With scalar-relativistic r2SCAN, we obtain for the carbon–scandium neutral-atom pair in isolation (lowest-energy electronic solution found, vs. two non-interacting atoms) (remark: not checked against measurements) an interatomic potential energy U(r) at r = 0.1 Å of 9321.8 eV, an interatomic potential energy U(r) at r = 0.125 Å of 6551.4 eV, an interatomic potential energy U(r) at r = 0.15 Å of 4840.3 eV, an interatomic potential energy U(r) at r = 0.2 Å of 2870.6 eV, an interatomic potential energy U(r) at r = 0.25 Å of 1810.1 eV and an interatomic potential energy U(r) at r = 0.3 Å of 1197.0 eV.